Calculated properties

At the DFT-HSE06 level, an interstitial iron atom in low quartz (silicon dioxide) (charge +1, spin 3/2, about C2 symmetry, nucleus: O with 2 Si at 1.64 to 1.65 Å and 1 Fe at 2.11 Å, 2.11 Å from the atom with the most spin, mean of 2 alike) shows an isotropic ¹⁷O hyperfine coupling a of -6.74 MHz, an axial ¹⁷O hyperfine coupling b (A∥ = a + 2b) of -1.12 MHz, a quadrupole coupling eQVzz/h of ¹⁷O of -4.92 MHz, a field-gradient asymmetry η of 0.69, a net spin on the atom (in its Voronoi cell) of 0.024 electrons and a net s spin on the atom (in its PAW sphere) of 0.002 electrons. At the r2SCAN on HSE06 geometries level, molybdenum substituting for hafnium in baddeleyite-type hafnium dioxide (charge +1, spin 1/2, about C1 symmetry, nucleus: O with 1 Mo at 1.93 Å and 2 Hf at 2.13 to 2.21 Å, 1.93 Å from the atom with the most spin) (remark: in a test radical the isotropic part was over 25% off the all-electron value) shows an isotropic ¹⁷O hyperfine coupling a of -2.36 MHz and an axial ¹⁷O hyperfine coupling b (A∥ = a + 2b) of -6.69 MHz.